ωB97M-V/SMD//B3LYP-D4 with no outer waters gives the aqueous conversion of [MoO2(C2HO4)(C2H2O4)(C2O4)]⁻ (distorted octahedral, singlet, ligand bound by 4 carboxyl O, protonated at carboxyl O ×3) to [MoO2(C2HO4)3]⁻ (octahedral, singlet, ligand bound by 4 carboxyl O, protonated at carboxyl O ×3) (balanced by liquid water; ligand, in any protonation state: oxalate) (remark: not checked against measurements) a Gibbs energy change under standard-state conditions at 25 °C of -1.4 kJ mol⁻¹.

r2SCAN gives the La$_{Hf}$ defect in HfC (hafnium(IV) carbide) in Fm$\bar{3}$m (remark: not checked against measurements) a heat of solution of lanthanum (references: bulk La and bulk Hf) of 5.25 eV.

r²SCAN molecular dynamics predicts that the recoil ejection of AlBr from the surface of initially adsorbate-free Al(111) slab with Br added at an areal density of 4.8 nm⁻² (AlBr kicked as a unit along the outward surface normal, shared ligands included, bound by 7 Al-Al and 1 Br-Al bonds, Al 3.38 Å below the topmost atom, 0.83 nm² supercell, T = 0 K, one 3.276 eV recoil trajectory) has a force pulling the AlBr fragment back toward the surface at 249.22 fs of 0.21 eV/Å, a force pulling the AlBr fragment back toward the surface at 331.03 fs of 0.10 eV/Å and a force pulling the AlBr fragment back toward the surface at 416.74 fs of 0.06 eV/Å.

optB88-vdW//rev-vdW-DF2 predicts that the reaction NiCp(NO)* → Ni(cyclo[CCHCHCHCH])(NO)* + H* on Al-terminated NiAl(100) (remark: this method puts whole depositions too far uphill; an adsorbate's ring lies on the surface, and has nearly left its metal) has a ΔE$_{rxn}$ (species adsorbed separately) of -0.30 eV.

RPBE//rev-vdW-DF2 predicts that HI adsorbed on Si/Ti-terminated Ti5Si3(0001) (remark: the same calculation in rev-vdW-DF2 missed its lab check on binding energies; the program warned about an electronic state; some starts fell apart, so it may be short-lived) has a ΔG$_{ads}$ (harmonic approximation, 200 °C, 10 Pa) of 0.84 eV, a ΔG$_{ads}$ (harmonic approximation, 300 °C, 10 Pa) of 1.07 eV and a ΔG$_{ads}$ (harmonic approximation, 400 °C, 10 Pa) of 1.29 eV.

LAK on r²SCAN geometries gives a Ga atom (bonded to 4 O; 3.06 Å from the defect) at interstitial H (charge +1; as a hydroxyl; nearest metals Zn at 2.3 Å, Zn at 2.5 Å, Zn at 2.8 Å, Ga at 3.1 Å and Zn at 3.1 Å) in amorphous In-Ga-Zn oxide (In:Ga:Zn = 3:1:2) (remark: such values missed their lab check; a learned potential made the glass) a nuclear quadrupole coupling constant C_Q of ⁷¹Ga of 17.4 MHz.

r²SCAN ΔSCF on r²SCAN+rVV10 geometries predicts that a C atom (bonded to 2 H, C and Zn; one of 2 alike) of intact adsorbed ZnEt2 on hydroxylated MgO(111), with 13.1 bridging OH per nm² (coverage 1.09 per nm²) (remark: not checked against measurements) has a C 1s CLS relative to C bonded to 2 H, C and Zn in gas-phase DEZ of -2.70 eV, an initial-state contribution to the C 1s core-level shift relative to C bonded to 2 H, C and Zn in gas-phase ZnEt2 of -1.79 eV and a final-state (screening) part of the C 1s shift (relative to C bonded to 2 H, C and Zn in gaseous ZnEt2) of -0.91 eV.

rev-vdW-DF2 predicts that an ordered monolayer of the carboxylic acid C7H6O2 (R-COOH → RCOO* + H*, R = phenyl, H* on a surface anion) on bare GaN(10-10) (4.06 molecules per nm², 2 per cell) (remark: not checked against measurements) has a ΔE$_{rxn}$ per molecule (vs uncoated surface + gas, negative if favourable) of -3.41 eV and a grafting energy per unit area from the vapour onto the ungrafted surface (negative = favourable) of -13.8 eV/nm².